Formula	Space group	Case	Theory	Remark	Defect concentration for a 10% reduction in lattice thermal conductivity at 300 K [cm^-3]	Defect concentration for a 50% reduction in lattice thermal conductivity at 300 K [cm^-3]
4H-silicon carbide	P6₃mc	interstitial B atom (Bᵢ), 4H, q = +3, without phonon-carrier scattering, isotropic average	r2SCAN + T-matrix and Boltzmann transport	this method missed its lab check on dopants that give free carriers; the defect's scattering is probably a little low	1.7e+19	5.6e+20